Formula; Case; Functional; Remark; Result
amorphous Al2O3 with 7.2×10¹⁴ OH/cm²; "reaction O-H* + WOCl4 → O-WOCl3* + HCl at a full inhibitor layer of aniline (bound by aniline + OH* → C6H6N* + H2O; 4.5 per nm²), less one molecule per cell,, 1.11 nm² cell, gas at 10 Pa"; transition-state theory on r2SCAN+rVV10; "not checked against measurements; from a constrained structure, not a true saddle; one patch of a glass that a learned potential made; the slab has a lower form; the true top may be higher; with estimated vibrations"; "log10 of the prefactor of the reaction from the adsorbed state in s⁻¹ (400 °C) 13.2; log10 of the rate constant of the reaction from the adsorbed state in s⁻¹ (400 °C) -2.2"
clean TiN(100); "reaction Mo(CO)6 → Mo(CO)5* + CO* at a full inhibitor layer of thiophene (bound by thiophene → C4H3S* + ½ H2; 3.9 per nm²), less one molecule per cell,, 1.78 nm² cell, gas at 10 Pa"; transition-state theory on r2SCAN+rVV10; "not checked against measurements; the inhibitors move aside, over an unknown barrier; with estimated vibrations"; "Arrhenius activation energy of the reaction from the adsorbed state (250 °C) 1.04 eV; log10 of the prefactor of the reaction from the adsorbed state in s⁻¹ (250 °C) 13.1; log10 of the rate constant of the reaction from the adsorbed state in s⁻¹ (250 °C) 3.0; log10 of the forward rate per site in s⁻¹, ignoring the reverse reaction (250 °C) -1.0"
amorphous HfO2 with 6.7×10¹⁴ OH/cm²; "HfCl4 adsorbed on a full inhibitor layer of butylamine (bound by BuNH2 + OH* → C4H10N* + H2O; 4.2 per nm²), 1.19 nm² cell"; transition-state theory on HSE06-D3(BJ)//r2SCAN+rVV10; "not checked against measurements; it binds more strongly between the inhibitors; one patch of a glass that a learned potential made; rates may be too high at low temperature; with estimated vibrations"; "Arrhenius activation energy of molecular desorption (250 °C) 0.91 eV; log10 of the rate constant of molecular desorption in s⁻¹ (150 °C) 7.4; log10 of the rate constant of molecular desorption in s⁻¹ (250 °C) 9.4; log10 of the rate constant of molecular desorption in s⁻¹ (350 °C) 10.8"
amorphous MoO3 with 4.1 OH per nm² (a model of molybdenum's native oxide), carrying the product of Ru(dmbd)(CO)3 → Ru(dmbd)(CO)2* + CO; reaction Ru(dmbd)(CO)2* + H2 → RuH(dmbd)(CO)2* + H* (with that H on an atom that held the fragment), 1.46 nm² cell; HSE06-D3(BJ)//r2SCAN+rVV10; "not checked against measurements; from a constrained structure, not a true saddle; its electronic state is in doubt; one patch of a glass that a learned potential made; the adsorbed and transition states count from slightly different forms of the surface; the precursor's own reaction is doubtful; the reference surface relaxed to a lower form"; activation barrier (from the adsorbed state) 0.80 eV
amorphous SiO2 with 4.1×10¹⁴ OH/cm²; "reaction RuCpEt(CO)2 → Ru(C5H5)Et(CO)* + CO (RuCpEt(CO)2 = dicarbonyl(cyclopentadienyl)(ethyl)ruthenium) at a full inhibitor layer of acetic acid (bound by AcOH + OH* → C2H3O2* + H2O; 3.4 per nm²), less one molecule per cell,, 1.45 nm² cell"; r2SCAN+rVV10; "not checked against measurements; one patch of a glass that a learned potential made; the slab has a lower form"; reaction energy (from the separated reactants to the adsorbed products) 1.40 eV
clean NiAl(110); reaction Hf(NEtMe)4 → Hf(NEtMe)3* + NEtMe* (Hf(NEtMe)4 = tetrakis(ethylmethylamido)hafnium), 0.92 nm² cell, gas at 10 Pa; transition-state theory on rev-vdW-DF2//r2SCAN+rVV10; "this method missed its lab check on sticking probabilities; crowded by its periodic images; the product can fall back, so it assumes a further step that takes 1 s"; "log10 of the net rate per site in s⁻¹, ignoring competing reactions (150 °C) -3.8; log10 of the net rate per site in s⁻¹, ignoring competing reactions (250 °C) -4.4; log10 of the net rate per site in s⁻¹, ignoring competing reactions (350 °C) -6.7; log10 of the net rate per site in s⁻¹, ignoring competing reactions (450 °C) -8.3"
OH-terminated hexagonal La2O3(0001) at a coverage of 10.0 OH nm⁻²; "reaction Ru(tmm)(CO)3 → RuC7H6O3* (in which the surface's O-H bond parts; Ru(tmm)(CO)3 = tricarbonyl(trimethylenemethane)ruthenium) at a full inhibitor layer of butanethiol (bound by BuSH + OH* → C4H9S* + H2O; 5.8 per nm²), less one molecule per cell,, 1.20 nm² cell, gas at 10 Pa"; transition-state theory on HSE06-D3(BJ)//r2SCAN+rVV10; "not checked against measurements; a higher saddle may lie on the way; an unconfirmed saddle; other bonds change too; the product can fall back, so it assumes a further step that takes 1 s; the slab has a lower form; the surface has many forms, and lower ones may exist; with estimated vibrations"; "log10 of the net rate per site in s⁻¹, ignoring competing reactions (150 °C) -34.3; log10 of the net rate per site in s⁻¹, ignoring competing reactions (250 °C) -30.7; log10 of the net rate per site in s⁻¹, ignoring competing reactions (350 °C) -28.2"
bare Ru(0001) surface; "reaction [C6H15O3Si]* + HfCp2Me2 → Me* + [C6H15O3Si]Hf(C5H5)2Me* (HfCp2Me2 = bis(cyclopentadienyl)dimethylhafnium) at a full inhibitor layer of trimethoxy(propyl)silane (bound by Si(nPr)(OMe)3 → SiC6H15O3* + ½ H2; 1.9 per nm²), less one molecule per cell,, 1.57 nm² cell, gas at 10 Pa"; transition-state theory on rev-vdW-DF2//r2SCAN+rVV10; "not checked against measurements; from a constrained structure, not a true saddle; the product can fall back, so it assumes a further step that takes 1 s; with estimated vibrations"; "log10 of the net rate per site in s⁻¹, ignoring competing reactions (150 °C) -11.2; log10 of the net rate per site in s⁻¹, ignoring competing reactions (250 °C) -10.2; log10 of the net rate per site in s⁻¹, ignoring competing reactions (350 °C) -10.9"